Simulation summary

* In3Al5O12 [Ia-3d]: HSE06 calculated E_gap 4.26 eV